Simulation summary

monoclinic HfO2 (P21/c), Ti on Hf's site next to Zr on Hf's site, charge -2, spin 1, about C1 symmetry, nucleus: O with 3 Hf at 2.09 to 2.18 Å and 1 Ti at 2.29 Å, 2.29 Å from the atom with the most spin by HSE06 -> ¹⁷O A_iso 1.75 MHz, ¹⁷O dipolar hyperfine coupling T (A∥ = a_iso + 2T) 0.47 MHz, ¹⁷O nuclear quadrupole coupling e²Qq/h -0.56 MHz, electric field gradient asymmetry parameter 0.83, atomic spin population (Voronoi partitioning) 0.028 electrons, l = 0 projected spin population in the atom's PAW sphere -0.001 electrons